When an O atom (neighbours Ga at 1.81 Å (which has 4 O), Zn at 1.93 Å (4 O), Ga at 1.95 Å (4 O); 2.59 Å from the defect) at interstitial H (charge -1; as H on metal; nearest metals Ga at 1.6 Å, Zn at 2.0 Å, Zn at 2.4 Å, Ga at 3.1 Å and Zn at 3.1 Å) in melt-quenched amorphous InGaZnO4 (quench rate 3 K/ps) is calculated with LAK ΔSCF on r2SCAN geometries (remark: not checked against measurements; a learned potential made the glass; usually not the lowest form at this charge; without the cell's charged background, about 0.2 eV higher per unit of positive charge), the O 1s core-level shift (CLS) from the mean O binding energy in the pristine film is -0.30 eV.
When the gas-phase dissociation Mo(C2H4)(CO)2 → Mo(CO)2 + C2H4 is calculated with CCSD(T)//ωB97X-D3(BJ) (remark: not checked against measurements; some of this molecule's thresholds have a large triples correction; a ground state's spin is unsure), the dissociation energy at 0 K is 1.98 eV.
When Eu-substituted polar orthorhombic HfO2 with Eu on 6.25% of cation sites and 1.56% of the O sites vacant to compensate it (σ = 0, Hf30Eu2O63 SQS (one configuration), monodomain, direction 1 = longest axis, direction 3 = +P defined from the fluorite structure) is calculated with LDA (remark: not checked against measurements), the elastic tensor component C11 is 402 GPa, the elastic tensor component C22 is 393 GPa, the elastic tensor component C33 is 383 GPa, the elastic tensor component C23 is 134 GPa, the elastic tensor component C13 is 132 GPa and the elastic tensor component C12 is 164 GPa.
When a Si dangling bond (Si₂Ge back-bonds) near the interface of SiO2 with Si0.5Ge0.5(001) strained to the Si lattice (0.8 Å into the Si0.5Ge0.5 from interface 2, total charge 0, reaction: Si• + HF → Si-F + H) is calculated with LC-ωPBE (remark: one path at one site in one model; the bonds that change differ from those named; the released atom ends up bonded, not free; not checked against measurements), the initial-state energy, E_IS, with the lone neutral dangling bond and HF in the gas phase as the energy zero is 0.05 eV, the apparent reaction barrier measured from the isolated neutral dangling bond and gaseous HF is 1.41 eV, the FS energy referenced to the separated reactants, neutral dangling bond and gas-phase HF is -0.55 eV and the E(separated products) − E(separated reactants) is 0.26 eV.